Calculated properties

1. rhombohedral RuIrO3 (R32): r2SCAN meta-GGA average volume per atom 11 Å³ per atom
2. monoclinic AlB (C2): r2SCAN meta-GGA mass per unit volume 2.85 g cm⁻³, energy relative to competing phases 32 meV atom⁻¹, cohesive energy of the solid 4.91 eV/atom, DOS at the Fermi level 0.19 per eV per atom
3. Ca3SnO4 (R-3m): r2SCAN meta-GGA net magnetization 0.0 Bohr magnetons per atom
4. LiAsF6 (R-3): r2SCAN meta-GGA E_f -2.6 eV/atom
5. monoclinic MnV11N6H2 (Cm): r2SCAN meta-GGA E_f -0.9 eV/atom
6. tetragonal Hf2MnCo (P4/mmm), (110) facet: r2SCAN meta-GGA electron work function 4.0 eV
7. rhombohedral GaMo3O6 (R-3): r2SCAN meta-GGA E_f -1.9 eV/atom
8. triclinic Cu5C2S (P1): r2SCAN meta-GGA average volume per atom 13 Å³ per atom